r2SCAN+rVV10 gives BaCu₂SnSe₄ (barium copper tin selenide) [Ama2, orthorhombic] a r2SCAN-BTE κl ∥ a at room temperature of 1.34 W/(m K), a κ_lat,b (300 K, BTE, r2SCAN) of 1.08 W/(m K), a c-axis lattice thermal conductivity at room temperature from the Boltzmann transport equation with r2SCAN of 1.54 W/(m K), a Λ50 at room temperature (phonon BTE, r2SCAN) of 38.9 nm, a κL (avg., isotopically pure, 300 K, r2SCAN-BTE) of 1.33 W/(m K) and a four-phonon contribution to the total scattering rate of heat-carrying phonons at room temperature (BTE, r2SCAN) of 8.0 %. r2SCAN+rVV10 predicts that AsSe2 [C2] has a r2SCAN-BTE κl ∥ a at room temperature of 1.45 W/(m K), a κ_lat,b (300 K, BTE, r2SCAN) of 1.28 W/(m K), a c-axis lattice thermal conductivity at room temperature from the Boltzmann transport equation with r2SCAN of 0.66 W/(m K), a Λ50 at room temperature (phonon BTE, r2SCAN) of 9.9 nm, a κL (avg., isotopically pure, 300 K, r2SCAN-BTE) of 1.02 W/(m K) and a four-phonon contribution to the total scattering rate of heat-carrying phonons at room temperature (BTE, r2SCAN) of 16.9 %. r²SCAN gives ScNaS₂ [R3̄m, rhombohedral] a r2SCAN-BTE κl ∥ a at room temperature of 8.04 W/(m K), a κ_lat,b (300 K, BTE, r2SCAN) of 8.04 W/(m K), a c-axis lattice thermal conductivity at room temperature from the Boltzmann transport equation with r2SCAN of 3.25 W/(m K), a Λ50 at room temperature (phonon BTE, r2SCAN) of 13.4 nm, a κL (avg., isotopically pure, 300 K, r2SCAN-BTE) of 6.48 W/(m K) and a four-phonon contribution to the total scattering rate of heat-carrying phonons at room temperature (BTE, r2SCAN) of 15.0 %. r²SCAN predicts that stannite CZSiS [I4̄2m, tetragonal] has a r2SCAN-BTE κl ∥ a at room temperature of 8.04 W/(m K), a κ_lat,b (300 K, BTE, r2SCAN) of 8.04 W/(m K), a c-axis lattice thermal conductivity at room temperature from the Boltzmann transport equation with r2SCAN of 7.02 W/(m K), a Λ50 at room temperature (phonon BTE, r2SCAN) of 180.6 nm, a κL (avg., isotopically pure, 300 K, r2SCAN-BTE) of 7.78 W/(m K) and a four-phonon contribution to the total scattering rate of heat-carrying phonons at room temperature (BTE, r2SCAN) of 13.0 %. r2SCAN+rVV10 predicts that InNaS₂ [R3̄m, rhombohedral] has a r2SCAN-BTE κl ∥ a at room temperature of 3.80 W/(m K), a κ_lat,b (300 K, BTE, r2SCAN) of 3.80 W/(m K), a c-axis lattice thermal conductivity at room temperature from the Boltzmann transport equation with r2SCAN of 2.15 W/(m K), a Λ50 at room temperature (phonon BTE, r2SCAN) of 12.3 nm, a κL (avg., isotopically pure, 300 K, r2SCAN-BTE) of 3.25 W/(m K) and a four-phonon contribution to the total scattering rate of heat-carrying phonons at room temperature (BTE, r2SCAN) of 9.0 %. r²SCAN predicts that Al₂Cu₂TeSe₃ [C2, monoclinic] has a r2SCAN-BTE κl ∥ a at room temperature of 6.11 W/(m K), a κ_lat,b (300 K, BTE, r2SCAN) of 5.40 W/(m K), a c-axis lattice thermal conductivity at room temperature from the Boltzmann transport equation with r2SCAN of 5.73 W/(m K), a Λ50 at room temperature (phonon BTE, r2SCAN) of 149.4 nm, a κL (avg., isotopically pure, 300 K, r2SCAN-BTE) of 5.77 W/(m K) and a four-phonon contribution to the total scattering rate of heat-carrying phonons at room temperature (BTE, r2SCAN) of 13.4 %. r²SCAN gives antifluorite dipotassium monoxide [Fm3̄m, cubic] a r2SCAN-BTE κl ∥ a at room temperature of 3.88 W/(m K), a κ_lat,b (300 K, BTE, r2SCAN) of 3.88 W/(m K), a c-axis lattice thermal conductivity at room temperature from the Boltzmann transport equation with r2SCAN of 3.88 W/(m K), a Λ50 at room temperature (phonon BTE, r2SCAN) of 10.2 nm, a κL (avg., isotopically pure, 300 K, r2SCAN-BTE) of 3.89 W/(m K) and a four-phonon contribution to the total scattering rate of heat-carrying phonons at room temperature (BTE, r2SCAN) of 15.6 %. r2SCAN+rVV10 gives InCuSiTe₄ [I4̄, tetragonal] a r2SCAN-BTE κl ∥ a at room temperature of 3.73 W/(m K), a κ_lat,b (300 K, BTE, r2SCAN) of 3.73 W/(m K), a c-axis lattice thermal conductivity at room temperature from the Boltzmann transport equation with r2SCAN of 5.26 W/(m K), a Λ50 at room temperature (phonon BTE, r2SCAN) of 88.7 nm, a κL (avg., isotopically pure, 300 K, r2SCAN-BTE) of 4.30 W/(m K) and a four-phonon contribution to the total scattering rate of heat-carrying phonons at room temperature (BTE, r2SCAN) of 11.5 %.